Simulation summary

PBEsol+D3(BJ) predicts that SnLiCsN₂ [P4̄m2] (-0.5% biaxial strain in the (001) plane) has a hole mass (harmonic mean over directions) of 1.426 m_e, an energy relative to the unstrained cell of 0.397 meV/atom and a mean in-plane stress, positive in tension of -0.714 GPa.